Computed values

DFT (LDA) gives rhombohedral AgCrSeTe [R3m, #160] (ε_biax = +3% in the (0001) plane, all other strains zero) a magnetization M of 0.75 μB/atom.

PBE+rVV10L gives monoclinic Te₄V₃ [C2/m, #12] a magnetization M of 0.30 μB/atom.

PBE+D3(BJ) predicts that VSSe [P-3m1] (on the lattice of TiSSe) has a magnetization M of 0.28 μB/atom.

r²SCAN+rVV10 gives VCl2 [C2/m] (-3% biaxial strain in the (001) plane) a magnetization M of 0.00 μB/atom.